Calculated properties

Within r2SCAN on HSE06 geometries, Au on Mg's site in MgO [Fm-3m] (charge +1, spin 1, about Oh symmetry, nucleus: Mg with 6 O at 2.06 to 2.10 Å, 4.26 Å from the atom with the most spin, mean of 6 alike) is found to have a quadrupole coupling eQVzz/h of ²⁵Mg of 0.27 MHz and a net spin on the atom (in its Voronoi cell) of 0.010 electrons.